Calculated properties

Zn$_2$ScPd$_2$ in C2/m by MACE-MPA-0 (machine-learned potential) -> formation enthalpy -0.63 eV per atom
Hf$_2$ZrSe$_5$S in Cm by vdW-DF2 (remark: doubtful: it includes the strain energy of another functional's geometry) -> formation enthalpy -1.39 eV per atom
HfPtPdAu in I-4m2 by r2SCAN+rVV10 -> volume 16.4 Å³/atom
CrNi$_2$Ag in P4/mmm by r²SCAN -> volume 12.3 Å³/atom